Computed values

At the HSE06 on r2SCAN+rVV10 geometries level, ZB AlN containing 16.7% gallium and 16.7% yttrium (cation basis) (stress-free, one quasi-random Al32Ga8Y8N48 cell) (remark: not checked against measurements) shows an energy relative to the wurtzite phase of 57.4 meV per formula unit.
According to DD-PBE0 on HSE06 geometries, a Mn–vacancy defect pair (Mn$_{Ga}$–V$_{N}$) in gallium nitride (charge +2, spin 3/2, about Cs symmetry, nucleus: Mn with 3 N at 1.90 to 1.91 Å, part of the defect and with the most spin) (remark: may be spin-contaminated) has a net spin on the atom (in its Voronoi cell) of 3.628 electrons.
At the r2SCAN+rVV10 level, lanthanum-doped HfO$_{2}$, antipolar orthorhombic phase (Pbca), 6.25% of cation sites doped, 1.56% of oxygen sites vacant as compensation (clamped to the polar phase's (001) plane at 0% biaxial strain, in its own lowest orientation, one quasi-random Hf30La2O63 cell) (remark: not checked against measurements) shows an energy relative to the polar Pca21 film of -10.1 meV per formula unit.
According to r2SCAN+rVV10, the reaction In-O + NH3 → In-NH2 + H-O of one molecule with one In-O bond in amorphous InGaZnO4 (at one 2.19 Å bond picked as typical, with the attacked In bonded to 6 O, and the leaving O to 4 In at angles of 108°, 112° and 139° to the bond, in the product) (remark: a learned potential made the glass; other bonds change too; the attacked bond doesn't fully break) has a distance from the attacked In to the leaving O of 2.51 Å, a distance from the attacked In to the molecule's N of 2.12 Å, a distance from the molecule's N to the transferred H of 3.26 Å and a distance from the leaving O to the transferred H of 0.97 Å.
According to transition-state theory on r2SCAN+rVV10, the etch step (*N)Si(OH)3 + H2O(g) → *NH + Si(OH)4(g) (H2O breaking the last Si-N back bond; once the site has reacted with 2 H2O) on a-Si$_{3}$N$_{4}$ with 4.3 NH$_{2}$/nm² and 4.3 NH/nm² (at the Si that starts bonded to O at 1.63, O at 1.64, O at 1.64 and N at 1.71 Å, whose 1.71 Å bond breaks, 1.16 nm² cell) (remark: this method missed its lab check on barriers; its edge-sharing tetrahedra may be unusually reactive; one patch of a glass that a learned potential made; one site of one small amorphous model; the surface is metastable, as it has a lower form) has a log10 of the rate of crossing the barrier in s⁻¹ (from the gas at 1 Torr, per free site, 25 °C) of -13.1, a log10 of the rate of crossing the barrier in s⁻¹ (from the gas at 1 Torr, per free site, 250 °C) of -6.7, a log10 of the rate of crossing the barrier in s⁻¹ (from the gas at 1 Torr, per free site, 600 °C) of -3.0, a log10 of the rate constant of crossing the barrier in s⁻¹ (from the adsorbed state, 25 °C) of -12.9, a log10 of the rate constant of crossing the barrier in s⁻¹ (from the adsorbed state, 250 °C) of -2.0 and a log10 of the rate constant of crossing the barrier in s⁻¹ (from the adsorbed state, 600 °C) of 3.9.
At the LAK on r2SCAN geometries level, an O atom (bonded to 1 In, 2 Ga and 1 Zn; 2.45 Å from the defect) at interstitial H (charge -1; as H on metal; nearest metals Ga at 1.7 Å, In at 2.1 Å, In at 2.1 Å, In at 2.9 Å and Ga at 3.2 Å) in amorphous In-Ga-Zn oxide (In:Ga:Zn = 3:2:1) (remark: such values missed their lab check; a learned potential made the glass; usually not the lowest form at this charge) shows a quadrupole coupling C_Q of ¹⁷O of 2.20 MHz.
According to HSE06, an Al–vacancy defect pair (Al$_{C}$–V$_{C}$) in cubic carbon [Fd-3m] (net spin 1 μB at charge -2 and 0 μB at charge -3) (remark: an unsure charge correction; such energies were too low in their lab check) has a vertical emission energy if radiative (electron capture at charge -2) of 1.55 eV, a vertical photoionization energy (electron release from charge -3) of 1.66 eV, a vertical emission energy if radiative (hole capture at charge -3) of 3.64 eV and a vertical photoionization energy (hole release from charge -2) of 3.75 eV.
According to rev-vdW-DF2, the band of the rock of CH3 bonded to N (the 3rd highest in wavenumber of 4 such; 2 modes per cell) at the reacting site after the step O-H* + SiMe2(NMe2)2 → O-SiMe(NMe2)2* + CH4 on a-SiO$_{2}$ with 4.1 surface OH sites per nm² (1.5 nm² cell) (remark: such values missed their lab check in r2SCAN+rVV10; one small patch, and a learned potential made the glass; the product may have lower forms) has a harmonic wavenumber (intensity-weighted mean) of 1127 cm-1.
At the HSE06 (relaxed in HSE06) level, H at an interstitial site in amorphous In-W-Zn oxide (In:W:Zn = 3:1:2 at. ratio) (mean over sites) (remark: a learned potential made the glass; not checked against measurements; in r2SCAN it would probably ionise first at some sites) shows a lowest single-hop barrier (charge -1, H moves among the metals) of 0.90 eV.
According to r2SCAN on HSE06 geometries, a Sc–H defect pair (Sc$_{Mg}$–H$_{i}$) in magnesium oxide (charge +1, spin 1/2, about C3v symmetry, nucleus: Mg with 1 H at 1.88 Å and 6 O at 2.04 to 2.24 Å, 1.88 Å from the atom with the most spin, mean of 3 alike) (remark: this charge is never the stable one; the isotropic part lacks core polarization) has an isotropic ²⁵Mg hyperfine coupling a of 2.07 MHz and an axial ²⁵Mg hyperfine coupling b (A∥ = a + 2b) of -0.47 MHz.
According to HSE06, a S–Zn defect pair (S$_{N}$–Zn$_{Al}$) in aluminum nitride (charge +1, spin 1/2, about Cs symmetry, nucleus: Al with 4 N at 1.89 Å, 2.87 Å from the atom with the most spin) (remark: the isotropic part lacks core polarization) has an isotropic ²⁷Al hyperfine coupling a of 6.83 MHz and an axial ²⁷Al hyperfine coupling b (A∥ = a + 2b) of 0.40 MHz.
At the r2SCAN level, hexagonal cobalt [P6$_{3}$/mmc] (in tension along [2-1-13], other stresses relaxed) (remark: the same calculation in PBEsol missed its lab check; this functional wrongly puts hcp cobalt above fcc, which may make its peak early; in PBEsol an instability sets in before the peak) shows an ideal tensile strength (first peak of the true stress) of 12.1 GPa.